First-principles data

| compound | system | method | remark | energy of reactive adsorption from the gas phase, negative for exothermic adsorption [eV] |
|---|---|---|---|---|
| CF3COOH adsorbed on Si(100)-(2×1), with one OH and one H on each dimer, and every OH on the same side of the row | coverage 0.85 per nm², reacted: 1 of its O on 1 Si, 1 of its C on 1 Si, inserted into a surface bond, and in the surface 1 Si-Si bond opened | HSE06-D3//r2SCAN+rVV10 | not checked against measurements; other products may be lower | -1.33 |
| HCHO adsorbed on α-quartz SiO2(0001) with 9.7 geminal silanols per nm² | coverage 0.70 per nm², reacted: CH3O2 (with OH from the surface, on Si) | HSE06-D3//r2SCAN+rVV10 | the same calculation in r2SCAN+rVV10 missed its lab check; other products may be lower | -0.83 |